Computed values

We ran r²SCAN+U on CsBaFe₃O₆ [P2₁, monoclinic] and found that its density is 4.21 g/cm³.